Relaxed structures from a DFT study of these cases:
- N on O's site with added H near the interface of amorphous HfO2 on amorphous In2O3
- N on O's site near the interface of amorphous HfO2 on amorphous In2O3

They can include metastable forms and reference structures, such as a clean host or a free molecule. Learned potentials proposed many of the starting structures, and made any amorphous part.

A periodic cell (Hf40In52O158), relaxed in r2SCAN:
250
Lattice="11 0 0 0 11 0 0 0 26.2338" pbc="T T T"
Hf 5.468 5.542 0.242
O 9.511 7.127 0.219
Hf 7.71 8.176 0.225
O 5.857 9.481 0.204
O 10.996 4.593 0.445
O 1.082 0.83 0.541
O 3.818 6.536 0.53
In 9.845 0.242 0.61
O 7.743 0.857 0.728
In 1.775 5.744 0.683
O 2.737 3.697 0.969
O 2.792 9.686 1.096
In 5.743 0.339 1.381
In 0.796 2.9 1.386
In 4.336 8.337 1.495
O 3.797 1.277 1.578
O 6.447 7.257 1.646
O 8.645 9.293 1.704
O 9.935 1.983 1.855
In 10.706 8.371 1.92
In 7.956 2.832 1.988
O 5.556 4.603 1.975
O 1.484 7.309 2.137
In 2.145 0.153 2.447
O 6.117 2.026 2.622
In 4.208 3.076 2.689
O 8.364 4.765 2.718
O 1.104 4.785 2.901
O 0.186 10.233 3.081
O 5.567 10.112 3.184
O 1.392 1.958 3.271
In 6.633 5.835 3.269
O 4.219 7.511 3.44
In 7.408 9.088 3.375
In 10.182 5.286 3.525
O 10.01 7.411 3.698
In 2.366 6.468 3.837
In 10.306 1.383 3.88
O 8.277 2.004 4.058
O 3.554 4.481 4.215
In 6.364 0.949 4.537
O 2.667 10.576 4.498
O 7.114 7.413 4.56
O 4.367 1.946 4.65
O 10.479 3.407 4.727
In 1.629 3.579 4.658
In 4.195 9.076 4.862
O 7.835 10.393 4.936
In 0.806 9.608 5.062
O 6.505 4.813 5.159
O 2.239 8.059 5.368
In 8.365 3.496 5.555
O 9.25 5.456 5.62
O 1.391 5.557 5.615
In 9.085 7.502 5.6
O 10.634 0.436 5.705
In 4.851 3.663 5.805
In 3.201 0.854 6.142
O 6.721 2.334 6.245
O 5.087 10.678 6.243
O 1.809 2.532 6.492
In 6.215 6.471 6.475
O 10.416 8.867 6.523
O 4.641 7.898 6.642
In 8.928 10.445 6.678
In 10.818 4.914 6.942
In 2.711 6.713 7.057
O 7.635 7.971 7.107
O 4.558 5.219 7.298
O 9.687 3.077 7.409
In 0.263 1.476 7.499
O 4.221 2.35 7.491
O 1.865 10.849 7.596
In 5.973 1.244 7.826
In 5.715 9.253 7.934
O 1.62 4.992 8.158
O 10.155 6.478 8.222
O 7.389 10.695 8.157
O 7.457 5.143 8.264
O 10.092 10.983 8.458
In 2.769 3.38 8.551
In 0.344 9.159 8.579
O 1.768 7.647 8.678
In 8.271 7.083 8.944
In 5.705 4.586 9.143
O 4.692 10.891 9.075
In 8.606 3.482 9.223
O 6.119 7.64 9.25
O 1.349 2.035 9.379
O 6.564 2.507 9.458
In 2.618 0.24 9.6
In 0.658 6.017 9.7
O 9.444 8.71 9.796
In 8.596 10.77 10.011
O 4.013 4.138 10.092
O 10.271 4.41 10.055
O 1.305 9.891 10.456
O 9.197 1.886 10.663
In 5.529 0.937 10.837
In 0.243 2.868 11.028
O 6.659 10.078 10.962
O 7.386 4.462 11.135
O 7.787 6.819 11.176
In 5.742 8.136 11.226
O 3.526 1.149 11.315
O 3.816 7.264 11.34
O 1.614 4.625 11.459
O 0.528 7.149 11.464
O 8.089 5.563 11.791
In 2.144 8.525 11.775
In 3.622 5.243 11.852
In 9.744 8.27 11.852
O 9.034 10.282 12.06
In 8.146 2.7 12.371
O 6.648 1.294 12.511
O 0.795 1.766 12.782
In 3.002 2.27 13.003
In 0.421 5.587 12.962
O 4.482 3.747 13.109
O 9.967 4.022 13.059
O 5.887 8.678 13.249
In 7.178 10.343 13.221
O 0.232 9.14 13.344
In 10.426 0.07 13.369
O 9.634 6.975 13.494
O 3.152 9.054 13.521
O 9.207 1.703 14
In 8.56 5.332 14.146
O 7.226 3.596 14.188
O 1.51 4.062 14.249
O 4.05 6.102 14.269
O 3.644 1.062 14.571
Hf 0.069 2.748 14.646
O 6.705 6.055 14.734
Hf 4.536 8.134 14.743
O 8.77 9.45 14.674
In 2.241 10.477 14.72
Hf 5.317 4.411 14.856
O 0.777 6.525 14.852
O 6.867 0.407 15.148
Hf 10.507 8.195 15.125
O 0.503 0.636 15.156
Hf 7.877 2.202 15.641
O 9.573 3.802 15.65
Hf 2.426 5.594 15.595
O 1.246 8.959 15.739
O 3.54 3.889 15.924
O 6.166 8.505 15.897
O 3.854 9.813 16.048
Hf 4.878 0.646 16.195
O 5.868 2.662 16.238
O 9.064 6.463 16.191
O 3.343 7.261 16.377
Hf 8.071 10.104 16.493
O 9.121 0.889 16.576
O 0.791 2.563 16.621
Hf 7.019 6.894 16.614
O 5.596 5.388 16.835
O 10.05 9.427 16.906
Hf 0.077 0.805 17.402
Hf 9.313 4.771 17.413
O 1.759 5.114 17.418
Hf 2.26 8.592 17.423
O 8.004 3.234 17.512
O 6.242 10.777 17.48
O 3.609 1.195 17.605
Hf 2.534 3.162 17.668
O 7.873 8.406 17.776
O 1.47 10.448 17.952
Hf 6.197 3.989 18.058
O 0.647 7.529 18.124
O 7.623 5.623 18.318
O 4.369 3.416 18.571
O 10.61 4.5 18.819
Hf 9.926 8.665 18.842
O 8.475 10.428 18.801
O 1.488 1.728 18.935
O 10.077 1.594 19.031
Hf 6.563 9.713 19.125
O 3.192 9.095 19.204
O 5.843 7.851 19.331
Hf 2.915 0.193 19.401
Hf 1.213 5.874 19.402
O 2.123 3.933 19.65
O 3.142 6.335 19.583
O 9.049 7.223 19.893
O 4.966 10.755 19.911
O 6.082 4.494 20.111
Hf 0.237 2.959 20.152
Hf 7.122 6.436 20.278
O 10.477 9.935 20.275
Hf 8.939 0.623 20.425
Hf 4.072 3.664 20.547
Hf 4.029 7.721 20.536
O 7.192 1.81 20.567
O 0.498 7.458 20.651
O 3.632 1.711 20.805
O 7.194 10.24 21.042
O 0.291 4.939 21.195
O 1.913 10.762 21.202
O 9.576 2.506 21.329
O 8.439 5.133 21.256
O 5.475 6.729 21.544
Hf 5.636 0.776 21.566
Hf 7.45 3.491 21.815
Hf 9.892 6.542 21.848
Hf 0.847 9.117 21.763
O 1.083 2.489 21.993
O 3.196 4.749 21.969
O 7.812 7.592 21.987
O 2.775 8.06 22.064
O 5.368 2.841 22.151
O 9.312 0.143 22.369
O 10.008 8.542 22.643
O 4.244 10.909 22.709
Hf 2.476 1.073 22.826
Hf 8.048 9.574 22.882
Hf 1.306 4.456 23.043
O 6.462 4.801 23.141
O 0.612 6.463 23.233
Hf 10.226 1.804 23.287
Hf 6.551 6.802 23.431
O 6.768 0.313 23.469
O 8.189 2.736 23.468
Hf 4.442 4.408 23.598
O 6.164 8.827 23.614
O 0.805 0.596 23.795
O 2.99 2.832 23.8
O 1.161 9.032 23.833
O 9.148 6.291 23.865
O 10.732 3.677 24.016
Hf 2.636 7.309 24.048
O 4.624 6.42 24.068
O 2.523 5.237 24.473
Hf 5.035 10.294 24.531
Hf 10.471 7.874 24.69
O 3.144 0.438 24.846
O 8.568 9.02 24.793
O 3.531 8.925 24.898
O 9.362 1.103 24.995
Hf 7.442 1.778 25.095
In 9.399 4.827 25.393
O 4.994 3.878 25.466
O 6.923 6.541 25.453
O 5.499 1.127 25.559
O 1.275 7.356 25.614
Hf 1.792 10.101 25.567
In 3.564 2.245 25.87
O 7.879 3.552 26.12
O 10.87 9.491 26.229

A periodic cell (HHf40In52NO157, charge +3, net moment 1 μB), relaxed in r2SCAN:
251
Lattice="11 0 0 0 11 0 0 0 26.2338" pbc="T T T"
O 10.865 9.494 0.007
Hf 7.704 8.174 0.185
Hf 5.648 5.42 0.314
O 9.512 7.159 0.251
O 5.837 9.476 0.257
O 10.982 4.571 0.385
In 1.823 5.673 0.455
O 3.942 6.393 0.518
In 9.806 0.237 0.622
O 1.039 0.795 0.601
O 7.691 0.912 0.737
O 2.681 3.655 0.99
O 2.777 9.6 1.166
In 5.697 0.324 1.396
In 0.715 2.891 1.416
In 4.348 8.245 1.373
O 3.736 1.228 1.585
O 8.648 9.368 1.648
O 6.529 7.2 1.659
O 9.876 1.969 1.922
In 10.688 8.288 1.863
In 7.885 2.814 2.016
O 1.427 7.117 2.05
O 5.569 4.566 2.101
In 2.095 0.096 2.476
O 6.055 1.983 2.673
In 4.161 3.019 2.653
O 0.88 4.619 2.916
O 0.16 10.121 3.081
O 8.156 4.62 3.167
O 5.596 10.102 3.228
O 1.29 1.857 3.328
In 7.474 9.102 3.301
O 4.274 7.374 3.379
In 6.287 5.979 3.461
In 10.085 5.346 3.588
In 2.343 6.32 3.704
O 9.915 7.46 3.722
In 10.237 1.336 3.957
O 8.205 1.859 4.061
O 3.438 4.42 4.108
O 7.023 7.567 4.542
O 2.62 10.438 4.53
In 6.297 0.835 4.566
O 4.256 1.884 4.625
In 1.531 3.499 4.625
In 4.217 8.939 4.84
O 10.354 3.321 4.934
In 0.707 9.425 5.003
O 7.862 10.308 4.961
In 8.095 3.613 5.238
O 2.204 7.926 5.194
O 6.292 4.975 5.398
O 1.2 5.492 5.494
O 9.147 5.45 5.623
In 8.811 7.462 5.65
O 10.654 0.345 5.761
In 4.744 3.583 5.751
In 3.144 0.76 6.111
O 6.624 2.342 6.183
O 5.054 10.584 6.181
O 1.762 2.494 6.466
O 10.306 8.738 6.512
O 4.539 7.817 6.691
In 8.948 10.418 6.689
In 10.688 4.65 6.801
In 2.491 6.614 6.877
O 3.977 5.081 7.039
In 5.852 6.193 7.175
O 7.474 7.78 7.263
O 4.148 2.2 7.459
In 0.243 1.446 7.571
O 1.824 10.829 7.649
O 9.74 2.953 7.703
In 5.954 1.284 7.862
In 5.676 9.239 7.879
O 1.321 4.973 8.148
O 7.381 10.723 8.07
In 2.751 3.52 8.264
O 9.591 5.767 8.371
O 1.601 7.604 8.45
In 0.471 9.29 8.599
O 10.055 10.874 8.554
O 6.991 5.057 8.687
O 4.683 10.817 9.063
In 8.044 7.02 9.155
O 1.439 2.07 9.338
O 5.872 7.644 9.265
In 8.945 3.924 9.394
In 0.326 6.271 9.508
In 2.69 0.32 9.608
O 6.512 2.113 9.707
O 4.008 4.389 9.68
O 9.969 8.083 9.768
In 8.49 0.121 9.994
In 5.937 4.075 10.229
O 1.539 9.803 10.435
O 9.356 1.987 10.577
O 10.597 4.619 10.593
O 6.803 10.041 10.78
In 5.497 0.676 10.969
In 0.373 2.713 11.077
In 3.212 5.502 11.153
O 7.777 4.275 11.263
In 5.868 8.196 11.282
O 3.56 1.161 11.354
O 1.364 6.647 11.395
O 7.762 7.164 11.351
O 3.998 7.308 11.723
O 2.049 3.92 11.807
In 9.6 8.277 11.791
In 2.139 8.551 11.975
O 9.108 10.323 11.956
In 8.347 2.571 12.417
N 5.229 4.558 12.447
O 6.786 1.209 12.485
O 0.862 1.504 12.79
In 0.447 5.282 12.808
In 8.037 5.597 12.914
In 2.899 2.341 13.004
O 10.168 3.676 13.002
O 4.749 3.473 13.112
O 0.241 8.928 13.086
H 4.183 6.514 13.223
O 9.769 6.723 13.209
O 5.872 8.958 13.244
In 7.356 10.399 13.367
In 10.492 10.89 13.443
O 3.161 9.233 13.61
O 9.247 1.532 14.034
O 7.389 3.708 14.118
O 4.175 6.283 14.19
O 1.576 3.949 14.345
O 6.917 6.259 14.5
O 1.003 6.489 14.495
O 3.654 1.208 14.611
Hf 0.111 2.634 14.674
O 8.991 9.426 14.706
Hf 5.566 4.569 14.755
Hf 10.618 7.908 14.941
Hf 4.627 8.389 14.856
In 2.303 10.597 14.931
O 6.977 0.48 15.19
O 0.494 0.553 15.188
Hf 8 2.345 15.634
Hf 2.499 5.582 15.559
O 9.713 3.703 15.685
O 1.175 8.882 15.673
O 3.737 4.048 15.805
O 6.341 8.613 15.86
O 3.995 9.94 16.061
Hf 5.012 0.841 16.188
O 5.986 2.783 16.185
O 9.389 6.607 16.157
O 3.388 7.341 16.301
Hf 7.324 7.002 16.418
O 9.174 1.042 16.631
O 0.933 2.48 16.616
O 5.838 5.546 16.606
Hf 8.21 10.245 16.581
O 10.215 9.819 17.169
Hf 9.447 4.826 17.308
O 1.764 5.145 17.33
Hf 2.24 8.587 17.41
Hf 0.108 0.771 17.476
O 8.061 3.357 17.51
O 6.3 10.858 17.481
O 3.757 1.348 17.633
Hf 2.58 3.167 17.661
O 8.055 8.478 17.713
O 1.745 10.546 17.725
Hf 6.275 4.167 17.968
O 0.659 7.554 18.116
O 7.729 5.771 18.199
O 4.412 3.672 18.485
O 10.652 4.526 18.787
Hf 9.986 8.724 18.881
O 8.438 10.505 18.873
O 1.531 1.719 18.959
O 10.11 1.624 19.086
Hf 6.563 9.784 19.135
O 3.181 9.1 19.174
O 5.891 7.915 19.309
Hf 2.978 0.226 19.367
Hf 1.227 5.9 19.395
O 2.145 3.954 19.601
O 3.163 6.343 19.559
O 9.07 7.292 19.936
O 4.972 10.772 19.922
O 6.188 4.559 20.041
Hf 0.258 2.988 20.148
Hf 7.181 6.495 20.22
O 10.552 10.018 20.272
Hf 8.927 0.7 20.464
Hf 4.131 3.764 20.488
Hf 4.059 7.747 20.488
O 7.206 1.877 20.612
O 0.518 7.514 20.621
O 3.738 1.796 20.707
O 7.164 10.307 21.085
O 0.318 4.984 21.17
O 1.986 10.814 21.186
O 8.458 5.205 21.283
O 9.585 2.578 21.367
Hf 5.627 0.86 21.55
O 5.505 6.731 21.473
Hf 0.886 9.173 21.741
Hf 7.477 3.567 21.84
Hf 9.915 6.601 21.845
O 1.114 2.529 21.978
O 3.205 4.759 21.962
O 7.81 7.652 22.01
O 2.814 8.131 22.016
O 5.383 2.942 22.138
O 9.305 0.193 22.394
O 10.034 8.592 22.637
O 4.259 0.008 22.737
Hf 2.447 1.104 22.836
Hf 8.05 9.615 22.889
Hf 1.327 4.49 23.009
O 6.473 4.85 23.192
O 0.683 6.523 23.186
Hf 10.216 1.847 23.309
Hf 6.473 6.864 23.373
O 6.78 0.391 23.536
O 8.197 2.849 23.541
Hf 4.453 4.426 23.593
O 6.165 8.892 23.642
O 0.781 0.645 23.791
O 3 2.851 23.809
O 1.192 9.091 23.815
O 9.244 6.329 23.891
O 4.55 6.473 23.909
O 10.756 3.721 23.986
Hf 2.641 7.354 23.975
O 2.501 5.263 24.506
Hf 5.016 10.344 24.529
Hf 10.486 7.914 24.672
O 8.593 9.058 24.8
O 3.097 0.426 24.876
O 3.554 8.92 24.934
O 9.343 1.198 25.05
Hf 7.4 1.811 25.097
In 9.384 4.792 25.328
O 6.885 6.59 25.405
O 4.981 3.874 25.481
O 5.455 1.144 25.6
O 1.308 7.431 25.597
Hf 1.798 10.052 25.612
In 3.521 2.242 25.863
O 7.769 3.69 26.215

A periodic cell (HHf40In52NO157, charge +3, net moment 1 μB), relaxed in r2SCAN:
251
Lattice="11 0 0 0 11 0 0 0 26.2338" pbc="T T T"
O 7.737 3.715 0.012
O 10.85 9.497 0.004
Hf 7.709 8.118 0.238
Hf 5.789 5.346 0.328
O 9.539 7.162 0.274
O 5.788 9.406 0.334
O 10.962 4.548 0.434
In 1.865 5.597 0.424
O 4.027 6.276 0.434
O 0.981 0.837 0.592
In 9.761 0.221 0.675
O 7.662 0.924 0.772
O 2.68 3.631 1.006
O 2.698 9.695 1.097
In 4.09 8.184 1.172
In 5.664 0.29 1.444
In 0.698 2.871 1.438
O 3.734 1.258 1.636
O 6.686 6.967 1.575
O 8.638 9.373 1.684
In 10.803 8.251 1.836
O 1.652 7.168 1.944
O 9.833 1.956 2.001
In 7.844 2.826 2.076
O 5.6 4.515 2.137
In 2.064 0.134 2.466
O 6.042 1.943 2.732
In 4.176 3.054 2.74
O 0.98 4.67 2.929
O 0.247 10.039 3.077
O 8.166 4.64 3.194
O 4.337 7.428 3.234
O 1.264 1.878 3.336
In 6.293 6.049 3.431
In 7.497 9.271 3.379
O 5.592 10.194 3.363
In 10.121 5.248 3.588
In 2.365 6.357 3.691
O 10.183 7.357 3.702
In 10.196 1.436 4.058
O 8.166 1.988 4.191
O 3.471 4.562 4.199
O 7.254 7.582 4.462
In 1.598 3.512 4.647
O 2.691 10.532 4.558
In 6.268 1.006 4.69
In 4.223 9.011 4.662
O 4.215 2.128 4.751
O 10.407 3.4 4.914
In 0.819 9.511 5.038
O 7.834 10.444 5.035
O 2.308 7.933 5.195
In 8.031 3.765 5.302
O 6.267 5.167 5.389
In 9.065 7.47 5.545
O 1.231 5.499 5.569
O 9.2 5.456 5.704
O 10.603 0.322 5.766
In 4.665 3.847 5.964
In 3.135 0.908 6.179
O 5.114 0.061 6.348
O 6.535 2.626 6.279
O 1.678 2.429 6.431
O 4.854 8.22 6.472
O 10.49 8.745 6.518
In 8.915 10.303 6.756
In 10.779 4.612 6.858
In 2.455 6.613 6.904
In 6.088 6.588 7.001
O 4.222 5.541 7.229
O 7.847 8.023 7.196
In 0.224 1.408 7.572
O 4.037 2.575 7.706
O 1.831 10.799 7.652
O 9.781 2.968 7.75
In 5.866 1.517 7.904
In 5.713 9.538 7.851
O 7.379 10.961 8.105
O 1.475 4.905 8.233
O 9.782 5.793 8.409
O 1.67 7.604 8.513
In 0.448 9.239 8.586
O 10.035 10.821 8.561
O 7.151 5.199 8.664
H 4.2 5.422 8.75
In 2.696 3.478 9.043
O 6.054 7.817 9.033
In 8.209 7.109 9.101
O 4.655 10.95 9.094
O 1.304 1.917 9.441
In 9.004 4.013 9.417
In 2.638 0.21 9.643
In 0.504 6.231 9.618
O 4.123 5.007 9.687
O 6.358 2.323 9.771
O 10.062 8.022 9.87
In 8.497 0.207 9.993
In 6.023 4.321 10.201
O 1.406 9.781 10.458
O 9.277 2.089 10.598
O 10.656 4.641 10.677
O 6.772 10.172 10.787
In 5.474 0.811 10.99
In 5.797 8.32 11.083
In 0.322 2.713 11.177
O 2.414 3.696 11.322
O 7.805 4.435 11.332
O 7.668 7.269 11.297
O 3.911 7.532 11.294
O 3.504 0.96 11.423
O 1.386 6.542 11.647
In 3.354 5.594 11.794
In 9.539 8.305 11.854
In 2.107 8.542 11.936
O 9.115 10.366 11.896
N 5.28 4.461 12.439
O 6.79 1.292 12.504
In 8.291 2.708 12.473
O 0.866 1.45 12.799
In 2.912 2.29 12.945
In 0.142 5.415 12.944
O 10.207 3.602 12.984
In 7.678 5.819 12.961
O 4.84 3.329 13.058
O 5.872 8.924 13.132
O 0.197 8.888 13.157
O 9.514 6.768 13.3
In 7.298 10.416 13.272
In 10.438 10.864 13.452
O 3.188 9.063 13.583
O 9.242 1.553 14.03
O 3.863 5.991 13.964
O 1.608 3.923 14.061
O 7.373 3.836 14.235
O 6.413 6.406 14.503
O 3.655 1.134 14.559
Hf 0.14 2.587 14.622
O 8.897 9.47 14.556
Hf 4.699 8.138 14.662
Hf 5.403 4.49 14.79
O 0.676 6.36 14.788
In 2.338 10.501 14.815
Hf 10.5 8.042 15.14
O 6.941 0.432 15.157
O 0.511 0.5 15.178
Hf 2.417 5.539 15.463
Hf 7.991 2.271 15.637
O 1.254 8.854 15.629
O 9.751 3.631 15.685
O 3.63 3.925 15.816
O 6.355 8.632 15.787
O 3.971 9.797 16.016
O 9.129 6.555 16.141
Hf 4.973 0.698 16.168
O 5.96 2.677 16.198
O 3.424 7.207 16.188
Hf 7.162 6.956 16.516
Hf 8.101 10.119 16.499
O 9.173 0.88 16.597
O 0.977 2.46 16.552
O 5.786 5.39 16.651
O 10.032 9.296 16.854
Hf 9.403 4.787 17.27
O 1.808 5.089 17.329
Hf 2.327 8.535 17.318
Hf 0.14 0.817 17.422
O 8.085 3.266 17.498
O 6.295 10.82 17.496
O 3.696 1.206 17.599
Hf 2.608 3.16 17.636
O 7.845 8.416 17.779
O 1.532 10.417 17.824
Hf 6.286 4.027 17.997
O 0.706 7.5 18.032
O 7.673 5.67 18.241
O 4.432 3.506 18.505
O 10.644 4.496 18.729
Hf 9.989 8.648 18.843
O 8.536 10.408 18.796
O 1.523 1.708 18.912
O 10.104 1.603 19.046
O 3.209 9.082 19.102
Hf 6.602 9.72 19.127
Hf 1.238 5.862 19.325
O 5.855 7.875 19.306
Hf 2.954 0.175 19.354
O 3.161 6.337 19.514
O 2.156 3.923 19.599
O 9.047 7.263 19.9
O 4.97 10.701 19.938
Hf 0.251 2.968 20.127
O 6.16 4.486 20.066
Hf 7.151 6.436 20.223
O 10.538 9.965 20.247
Hf 8.961 0.629 20.437
Hf 4.126 3.687 20.502
O 0.484 7.486 20.542
Hf 4.041 7.738 20.458
O 7.218 1.818 20.602
O 3.71 1.722 20.735
O 0.3 4.937 21.134
O 7.221 10.264 21.052
O 1.957 10.775 21.181
O 8.457 5.152 21.258
O 9.593 2.513 21.361
O 5.474 6.704 21.441
Hf 5.638 0.797 21.545
Hf 0.865 9.123 21.709
Hf 7.469 3.518 21.836
Hf 9.918 6.551 21.817
O 3.207 4.715 21.946
O 1.109 2.485 21.961
O 7.801 7.591 22.012
O 2.788 8.126 21.988
O 5.385 2.872 22.143
O 9.327 0.145 22.392
O 10.022 8.539 22.615
O 4.258 10.963 22.746
Hf 2.465 1.085 22.816
Hf 8.061 9.569 22.892
Hf 1.332 4.451 22.974
O 6.449 4.837 23.149
O 0.731 6.499 23.091
Hf 10.213 1.806 23.318
Hf 6.408 6.861 23.351
O 6.784 0.371 23.538
O 8.203 2.839 23.559
Hf 4.443 4.404 23.598
O 6.141 8.891 23.609
O 0.805 0.625 23.834
O 2.999 2.827 23.796
O 4.495 6.467 23.846
O 1.161 9.067 23.806
O 9.326 6.269 23.892
Hf 2.598 7.327 23.948
O 10.781 3.674 23.992
O 2.492 5.222 24.487
Hf 5.003 10.315 24.544
Hf 10.466 7.885 24.672
O 8.575 9.003 24.794
O 3.12 0.446 24.869
O 3.507 8.898 24.967
O 9.323 1.168 25.069
Hf 7.383 1.788 25.108
In 9.403 4.739 25.323
O 6.894 6.586 25.336
O 5.027 3.817 25.457
Hf 1.723 10.146 25.532
O 5.461 1.081 25.632
O 1.259 7.326 25.564
In 3.55 2.244 25.884

A periodic cell (HHf40In52NO157, charge +3, net moment 1 μB), relaxed in r2SCAN:
251
Lattice="11 0 0 0 11 0 0 0 26.2338" pbc="T T T"
O 10.863 9.502 0.011
Hf 7.708 8.173 0.197
Hf 5.667 5.42 0.321
O 9.515 7.164 0.256
O 5.832 9.478 0.27
O 10.982 4.578 0.402
In 1.83 5.675 0.459
O 3.953 6.386 0.511
In 9.802 0.245 0.629
O 1.036 0.806 0.604
O 7.69 0.92 0.745
O 2.687 3.662 0.995
O 2.774 9.616 1.159
In 5.695 0.329 1.404
In 0.722 2.896 1.421
In 4.33 8.244 1.357
O 3.739 1.241 1.595
O 6.538 7.182 1.647
O 8.653 9.375 1.652
O 9.877 1.978 1.929
In 10.708 8.292 1.863
In 7.885 2.826 2.026
O 1.46 7.132 2.044
O 5.582 4.566 2.108
In 2.098 0.108 2.475
O 6.06 1.986 2.679
In 4.17 3.031 2.665
O 0.906 4.633 2.921
O 0.177 10.12 3.083
O 8.164 4.63 3.174
O 5.598 10.121 3.247
O 1.298 1.869 3.331
In 7.478 9.134 3.306
O 4.288 7.39 3.369
In 6.293 5.992 3.462
In 10.099 5.333 3.585
In 2.354 6.336 3.713
O 9.952 7.447 3.713
In 10.242 1.358 3.963
O 8.211 1.887 4.074
O 3.46 4.442 4.12
O 7.054 7.579 4.524
O 2.644 10.462 4.527
In 6.306 0.862 4.577
O 4.272 1.916 4.641
In 1.554 3.512 4.631
In 4.234 8.961 4.828
O 10.374 3.337 4.935
In 0.74 9.452 5.01
O 7.871 10.336 4.963
O 2.23 7.944 5.2
In 8.104 3.635 5.257
O 6.307 4.999 5.404
O 1.233 5.505 5.507
O 9.172 5.456 5.635
In 8.853 7.47 5.617
O 10.656 0.355 5.753
In 4.756 3.612 5.774
In 3.158 0.789 6.113
O 6.634 2.363 6.203
O 5.074 10.624 6.194
O 1.786 2.51 6.468
O 10.339 8.751 6.504
O 4.576 7.838 6.666
In 8.954 10.411 6.691
In 10.718 4.66 6.81
In 2.522 6.63 6.889
O 4.017 5.106 7.083
In 5.897 6.224 7.186
O 7.551 7.804 7.234
In 0.259 1.453 7.547
O 4.161 2.226 7.489
O 1.826 10.825 7.614
O 9.762 2.958 7.706
In 5.956 1.275 7.861
In 5.695 9.242 7.87
O 7.384 10.714 8.085
O 1.342 4.969 8.157
In 2.8 3.562 8.323
O 9.655 5.758 8.395
O 1.615 7.613 8.452
O 10.052 10.885 8.54
O 7.046 5.018 8.649
In 0.456 9.282 8.567
In 8.116 7.019 9.126
O 4.681 10.799 9.056
O 5.957 7.596 9.186
O 1.467 2.071 9.308
In 8.947 3.921 9.389
In 0.396 6.253 9.545
In 2.685 0.299 9.572
O 6.487 2.081 9.727
O 3.997 4.451 9.779
O 10.003 8.086 9.763
In 8.483 0.093 9.992
In 5.933 4.074 10.169
O 1.46 9.855 10.412
O 9.359 1.962 10.588
O 10.588 4.602 10.624
O 6.772 10.008 10.807
In 5.458 0.648 10.972
In 0.398 2.71 11.004
O 7.733 4.197 11.245
In 5.904 8.12 11.222
O 7.821 7.087 11.32
O 3.509 1.102 11.36
In 3.341 5.554 11.394
O 1.383 6.639 11.442
O 3.94 7.511 11.384
O 2.053 3.931 11.806
In 9.606 8.274 11.779
In 2.143 8.585 11.894
O 9.066 10.312 11.971
In 8.283 2.495 12.392
O 6.727 1.14 12.526
N 5.169 4.558 12.48
O 0.764 1.596 12.775
In 0.488 5.27 12.816
In 8.273 5.409 12.918
In 2.856 2.321 12.993
O 4.747 3.389 13.043
O 9.969 3.866 13.093
O 0.244 8.972 13.084
O 9.817 6.773 13.216
O 5.989 8.677 13.275
In 7.301 10.312 13.381
In 10.458 10.912 13.432
O 3.174 9.218 13.562
H 6.735 7.259 13.874
O 9.216 1.566 14.027
O 7.331 3.76 14.155
O 1.532 3.94 14.334
O 4.148 6.178 14.272
O 7.025 6.415 14.318
O 0.998 6.479 14.534
O 3.635 1.175 14.582
Hf 0.051 2.663 14.691
Hf 5.427 4.553 14.71
O 8.947 9.406 14.742
Hf 4.49 8.233 14.821
Hf 10.613 7.901 14.925
In 2.278 10.573 14.879
O 6.965 0.45 15.19
O 0.483 0.575 15.156
Hf 2.516 5.568 15.537
Hf 7.94 2.36 15.637
O 9.66 3.707 15.724
O 1.149 8.905 15.663
O 3.705 3.961 15.797
O 6.189 8.468 15.854
O 3.907 9.884 16.064
Hf 4.971 0.777 16.186
O 5.954 2.712 16.228
O 9.367 6.592 16.156
O 3.329 7.318 16.344
O 5.945 5.489 16.494
Hf 7.342 7.034 16.473
O 9.165 1.073 16.618
O 0.902 2.493 16.604
Hf 8.222 10.287 16.599
O 10.206 9.848 17.201
Hf 9.411 4.821 17.339
O 1.799 5.129 17.348
Hf 2.231 8.63 17.399
Hf 0.095 0.792 17.486
O 8.034 3.339 17.547
O 6.271 10.795 17.46
O 3.745 1.326 17.637
Hf 2.563 3.163 17.661
O 8.037 8.494 17.707
O 1.71 10.566 17.761
Hf 6.251 4.153 17.949
O 0.657 7.559 18.101
O 7.695 5.778 18.216
O 4.39 3.684 18.476
O 10.65 4.531 18.787
Hf 10.012 8.72 18.902
O 8.412 10.533 18.872
O 1.519 1.737 18.958
O 10.099 1.634 19.093
Hf 6.553 9.779 19.143
O 3.166 9.107 19.178
O 5.883 7.909 19.304
Hf 2.966 0.235 19.376
Hf 1.237 5.899 19.375
O 2.138 3.955 19.617
O 3.169 6.333 19.582
O 9.037 7.316 19.933
O 4.965 10.771 19.927
O 6.168 4.559 20.037
Hf 0.251 3 20.159
Hf 7.16 6.492 20.239
O 10.539 10.031 20.285
Hf 8.919 0.705 20.472
Hf 4.12 3.775 20.487
Hf 4.048 7.76 20.489
O 7.199 1.88 20.622
O 0.491 7.535 20.593
O 3.734 1.803 20.708
O 7.159 10.308 21.094
O 0.313 4.996 21.166
O 1.972 10.824 21.196
O 8.458 5.204 21.273
O 9.578 2.583 21.376
O 5.491 6.75 21.48
Hf 5.62 0.866 21.555
Hf 0.88 9.178 21.747
Hf 7.471 3.571 21.845
Hf 9.907 6.607 21.84
O 1.107 2.536 21.986
O 3.202 4.763 21.968
O 7.805 7.647 22.025
O 2.799 8.141 22.015
O 5.377 2.945 22.146
O 9.298 0.2 22.406
O 10.027 8.598 22.638
O 4.252 0.014 22.743
Hf 2.443 1.114 22.845
Hf 8.046 9.62 22.896
Hf 1.322 4.501 23.008
O 6.467 4.865 23.18
O 0.691 6.54 23.167
Hf 10.211 1.856 23.318
Hf 6.455 6.879 23.383
O 6.775 0.401 23.544
O 8.192 2.862 23.55
Hf 4.449 4.431 23.596
O 6.157 8.905 23.645
O 0.779 0.656 23.806
O 2.999 2.857 23.816
O 1.184 9.101 23.819
O 9.264 6.329 23.893
O 4.537 6.481 23.909
O 10.757 3.73 23.994
Hf 2.631 7.361 23.977
O 2.493 5.269 24.509
Hf 5.011 10.354 24.537
Hf 10.482 7.921 24.674
O 8.588 9.059 24.805
O 3.098 0.439 24.882
O 3.546 8.928 24.937
O 9.339 1.209 25.058
Hf 7.395 1.821 25.105
In 9.388 4.8 25.338
O 6.891 6.593 25.399
O 4.99 3.878 25.48
O 5.454 1.148 25.611
O 1.299 7.427 25.596
Hf 1.791 10.07 25.609
In 3.526 2.253 25.87
O 7.766 3.705 26.225
